DFT results

Calculations on Al5Co4Ni in P4/m, #83 (-1.2% biaxial strain parallel to (001)) with SevenNet-0 (machine-learned potential) yield a cell volume per atom of 11.6 Å^3/atom.
With PBE, we obtain for half-Heusler CuMgSn a formation enthalpy of -0.18 eV per atom.
With MACE-MPA-0 (machine-learned potential), we obtain for Pb3SnTe4 in Pm-3m, #221 a longitudinal wave velocity of the polycrystalline aggregate of 2.969 km/s, a transverse sound velocity vt of the polycrystalline aggregate of 1.659 km/s and a Debye temperature (elastic) of 168.5 K.
Calculations on BiO6ScTi2 in P4/mmm, #123 with PBEsol yield a formation enthalpy of -2.42 eV per atom.
Calculations on InAlSb2 in I-42d with PW91 yield a calculated band gap of 0.55 eV.
Calculations on BaOSeZn in Pm, #6 (-1.5% biaxial strain parallel to (001)) with PBE yield a cell volume per atom of 22.8 Å^3/atom.
Calculations on ordered Si0.5Ge0.5 in P6_3/mmc, #194 with LDA yield a DOS within ~0.2 eV of EF of 0.365 states/eV per atom, a Fermi velocity averaged over the Fermi surface of 10.95 10⁵ m/s and a ΔE relative to Cm of 281.8 meV atom⁻¹.
Calculations on an isolated sheet of NbS2 with PBEsol yield a DOS within ~0.2 eV of EF of 0.837 states/eV per atom.
With PBE, we obtain for ordered In0.5Ga0.5As0.5Sb0.5 in R3m, #160 (-2% biaxial strain parallel to (0001)) a DOS within ~0.2 eV of EF of 0.135 states/eV per atom, a ΔE vs. the undeformed cell of 6.986 meV atom⁻¹ and a mean in-plane stress (negative in compression) of -1.851 GPa.
Calculations on RuZrN2 in P-6m2 with PW91 yield a calculated band gap of 0.00 eV.
With PBEsol, we obtain for O7Sc2Si2 in P2_1/m, #11 (lattice fixed to that of Y2Si2O7) (remark: without LO-TO splitting) a highest optical phonon frequency at Γ of 965 cm-1.
Calculations on InGa2P2As in Imm2 (+1.2% uniaxial strain along [100]) with PBEsol yield a distance from gallium to the furthest atom in its first coordination sphere of 2.441 Å and an average lateral strain of -0.292 %.
Calculations on hexagonal Gd2O2S in P-3m1, #164 with r2SCAN yield a net magnetization of 2.80 μ_B/atom.
With PBEsol, we obtain for ordered Sn0.25Ge0.75 in P3m1, #156 (under uniaxial strain of +1.2% in the [0001] direction) a ΔE vs. the undeformed cell of 1.321 meV atom⁻¹ and a longitudinal stress in uniaxial tension (+) or compression (−) of 1.444 GPa.
Calculations on CeCo2LaSi2 in P4mm, #99 (-1% biaxial strain parallel to (001)) with PBEsol yield a strain along the (001) plane normal of 1.292 %.
Calculations on In2N2S2Zr in P-6m2, #187 with MACE-MPA-0 (machine-learned potential) (remark: without LO-TO splitting) yield a highest optical phonon frequency at Γ of 569 cm-1.